Simulation summary

When the (01-15) surface plane of rhombohedral V3Tc3MnRu (R3m, No. 160) is calculated with r2SCAN+rVV10, the surface formation energy is 3.46 J m-2.
We ran r²SCAN on orthorhombic RuTaO5 (Pbam, No. 55) and found that its largest local moment is 1.15 μ_B, its magnetisation μ_0M is 0.00 T and its energy advantage of parallel spin alignment over the best alternative arrangement is -77 meV per magnetic atom.
We ran HSE06 on trigonal LiAg2F6 (P321, No. 150) and found that its calculated smallest direct gap is 1.38 eV.
We ran r2SCAN+DMFT at 600 K with a fixed double counting, paramagnetic on Fe2CoPd (Fm-3m) (double counting: fixed, bands: r2scan, kelvin: 600) and found that its energy gap from paramagnetic DMFT is 0.0 eV, its largest PM-state long-lived site magnetic moment along one axis calculated with DMFT is 2.66 μ_B and its maximum DMFT instantaneous local moment √⟨m_z²⟩ is 2.84 μ_B.
We ran r²SCAN on monoclinic AlRuO4 (P2/c, No. 13) and found that its total magnetic moment per atom is 0.00 μB/atom.
When rhombohedral MnWN2 (R3m, No. 160) is calculated with r²SCAN, the formation energy from the elements is -0.59 eV atom⁻¹.
We ran r²SCAN on hexagonal strontium carbonate (P-62m, No. 189) and found that its shear modulus of elasticity is 45 GPa and its Young's modulus (Y) is 113 GPa. When SrCO3 (strontianite (aragonite type), Pnma) is measured, the shear modulus is 32 GPa (single crystal, 298 K, from single-crystal stiffnesses, Brillouin spectroscopy).
When Zr2Zn2Sn (P-62m) is calculated with r²SCAN, the theoretical density is 7.58 g/cc, the E_compound − E_competing phases is 50 meV atom⁻¹, the E_coh is 3.95 eV atom⁻¹ and the Fermi-level density of states is 0.60 per eV per atom.